compound & symmetry & case & theory & remark & formation energy [eV] \\
\hline
ZrMo$_2$N$_3$ & P6$_3$/mcm, hexagonal & neutral Mo-on-Zr antisite defect, 36 atoms per supercell, pure elements as reference & WC & doubtful: it includes the strain energy of another functional's geometry & 1.87 \\
MgCd$_2$Zn$_5$O$_8$ & Pm, monoclinic & neutral native O interstitial, 32 atoms per supercell, pure elements as reference & PBEsol & - & 1.49 \\
GdFe$_5$ & P6/mmm, hexagonal & neutral Fe vacancy (8-fold site), Fe-rich limit, 36-atom supercell & r²SCAN & doubtful: it includes the strain energy of another functional's geometry & 1.90 \\
Sc$_2$IrCrO$_8$ & Cmmm, orthorhombic & neutral Ir-on-Sc antisite defect, 24 atoms per supercell, pure elements as reference & LAK & doubtful: it includes the strain energy of another functional's geometry & 5.81 \\
In$_4$Ga$_3$Sb$_7$ & Cm, monoclinic & neutral Sb-on-Ga antisite defect (site 1 of 3), 42 atoms per supercell, pure elements as reference & r²SCAN & - & 1.43 \\
Pt9Zn2Sn & P4/mmm & neutral Zn vacancy, 24-atom cell, from the pure elements & PBEsol & - & 2.41 \\
In2GaAsSb2 & P-4m2 & neutral Ga-on-In antisite (site 1 of 2), 24-atom cell, from the pure elements & BEEF-vdW & doubtful: it includes the strain energy of another functional's geometry & -0.31 \\
LaPd$_3$S$_4$ & Pm$\bar{3}$n, cubic & neutral Pd vacancy, 32 atoms per supercell, pure elements as reference & r²SCAN & - & 0.81 \\
W$_2$IrCo & P4/mmm, tetragonal & neutral Ir-on-Co antisite defect, 32 atoms per supercell, pure elements as reference & PET-OMat-S (machine-learned potential) & - & -0.56 \\
Cd$_3$ZnS$_4$ & Cc, monoclinic & neutral Cd vacancy (site 3 of 3), 32 atoms per supercell, pure elements as reference & MACE-MPA-0 (machine-learned potential) & - & 2.68 \\
La$_3$AlO & Pm$\bar{3}$m, cubic & neutral Al vacancy, 40 atoms per supercell, pure elements as reference & r²SCAN & - & 2.90 \\
BaNi$_2$Ga$_2$ & Cmcm, orthorhombic & neutral B at an interstitial site, 30 atoms per supercell, pure elements as reference & r²SCAN & - & 0.28 \\
InGa3Se3S & R3m & neutral Ga vacancy (next to 1 In and 3 Se), 32-atom cell, from the pure elements & rVV10 & - & 2.29 \\
Mg$_6$ZnIn$_2$ & P$\bar{6}$2m, hexagonal & neutral In vacancy, 27 atoms per supercell, pure elements as reference & PBEsol & doubtful & 1.13 \\
Ta$_6$Ga$_5$ & P6$_3$/mmc, hexagonal & neutral native Ga interstitial, Ta-rich limit, 44-atom supercell & PET-OMAD-S (machine-learned potential) & - & 0.33 \\
Rb$_3$LaCl$_6$ & R$\bar{3}$, rhombohedral & neutral La-on-Rb antisite defect (site 2 of 2), 30 atoms per supercell, pure elements as reference & PBEsol & - & 1.77 \\
Zr$_2$WMoS$_8$ & Pm, monoclinic & neutral S vacancy (site 6 of 8), 24 atoms per supercell, pure elements as reference & PET-OMat-S (machine-learned potential) & doubtful: it includes the strain energy of another functional's geometry & 2.13 \\
EuAg$_4$In$_8$ & C2/m, monoclinic & neutral In vacancy (site 2 of 4), 26 atoms per supercell, pure elements as reference & HSE06 & doubtful: it includes the strain energy of another functional's geometry & 0.36 \\
InAl$_3$B$_4$As$_8$ & Cm, monoclinic & neutral Al-on-As antisite defect (site 1 of 8), 48 atoms per supercell, pure elements as reference & LDA & doubtful: it includes the strain energy of another functional's geometry & 2.39 \\
HfTi3N & Pmn21 & neutral Hf interstitial, 30-atom cell, from the pure elements & PET-OMAD-S (machine-learned potential) & - & 3.07 \\
BaLa$_2$S$_4$ & Cmcm, orthorhombic & neutral S vacancy (next to 3 La), 28 atoms per supercell, pure elements as reference & PBEsol & - & 4.12 \\
Ti$_5$TaIr$_2$ & P$\bar{4}$m2, tetragonal & neutral Ti-on-Ta antisite defect, 32 atoms per supercell, pure elements as reference & MACE-MPA-0 (machine-learned potential) & - & -0.29 \\
InAl5N3P3 & P3m1 & neutral N interstitial, 48-atom cell, from the pure elements & MACE-MPA-0 (machine-learned potential) & - & -1.82 \\
TiPtS$_2$Se$_2$ & Pm, monoclinic & neutral Pt vacancy, 24 atoms per supercell, pure elements as reference & PET-MAD-S 1.6 (machine-learned potential) & doubtful: it includes the strain energy of another functional's geometry & 2.70 \\